ordered Mg₀.₈Zn₀.₂O (R3̄m, rhombohedral) / r²SCAN (remark: doubtful: it includes the strain energy of another functional's geometry) / formation energy from the elements: -2.68 eV atom⁻¹